According to DFT-HSE06, AsMgPSi (No. 24) has an electron effective mass m* of 0.33 m_e.
At the rVV10 level, CF3Sc3 (No. 148) shows a mean atomic volume of 13.6 Å³/atom.
According to DFT-r2SCAN, Al5Co2Ni2Ru (No. 99) has an electronic DOS in a window of about ±0.2 eV centered on the Fermi energy of 0.370 states/eV per atom, a spin polarization near E_F of 24.47 % and a highest spin moment of any atom of 0.668 Bohr magnetons.
At the PBEsol+SOC level, L12 GeNi3 shows an electronic DOS in a window of about ±0.4 eV centered on the Fermi energy of 0.695 states/eV per atom.
At the PBEsol+DMFT level, Fe4NiPt5 (No. 123) shows a largest long-lived d-shell local moment in the paramagnetic state of 2.664 Bohr magnetons and a maximum instantaneous local moment of a d shell of 2.872 Bohr magnetons.
At the OFR2 level, Ge2Mg2Rh3 (No. 166) shows an electronic DOS in a window of about ±0.2 eV centered on the Fermi energy of 0.468 states/eV per atom.
According to PET-OMat-S (machine-learned potential), Fe4Pt2Pd2Ni (C2/m) has an E_f of -0.11 eV per atom.
According to DFT-HSE06, a Pb atom occupying a Cu lattice site in T′-phase lanthanum cuprate (1 of 5 replaced) has an electronic DOS in a window of about ±0.4 eV centered on the Fermi energy of 0.066 states/eV per atom.
According to DFT-r2SCAN, Au2GaMg3Y3 (No. 189) (remark: doubtful) has an electronic DOS in a window of about ±0.2 eV centered on the Fermi energy of 0.577 states/eV per atom.
According to DFT-PBEsol, a neutral native Ir interstitial in Ca3GaIr2 (No. 167) (24-atom supercell) has an electronic DOS in a window of about ±0.4 eV centered on the Fermi energy of 0.494 states/eV per atom.
According to DFT (LDA), the (1 0 1) face of ordered Hf2Ge0.5Si0.5 (No. 124) (10.2-Å-thick slab) has an electronic DOS in a window of about ±0.2 eV centered on the Fermi energy of 0.677 states/eV per atom.
At the DFT-HSE06 level, a Pd atom occupying a Co lattice site (4-fold site) in B2Co5P (No. 69) (1 of 20 replaced) shows an electronic DOS in a window of about ±0.4 eV centered on the Fermi energy of 0.180 states/eV per atom, a spin polarization near E_F of 3.45 % and a highest spin moment of any atom of 1.700 Bohr magnetons.